Computed values

r2SCAN+rVV10 with PBEsol's Born charges and ε∞ predicts that anatase-phase TiO2 in which 1 In and 1 Ta replace Ti atoms in a cell of 8 formula units (minimum-energy configuration among those examined, no residual stress, sp. gr. P-42m, anatase parent-cell axes (a ≤ b), monodomain at constant strain and 0 K) (remark: this method missed its lab check; a very soft mode makes the permittivity uncertain along one axis; functionals disagree over twofold along one direction; functionals disagree on whether it's polar; its symmetry isn't settled) has an average total (electronic + ionic) dielectric constant of 144, a static dielectric constant ε0 in the a direction of 206, a static dielectric constant along b of 206 and a static k value in the c direction of 20.6.